DFT results

| Crystal | Symmetry | Method | Cell volume per atom [Å3/atom] |
|---|---|---|---|
| L12 YAl3 | - | r²SCAN+rVV10 | 19 |
| MgAu4S6 | R-3m | GGA-PBE | 27 |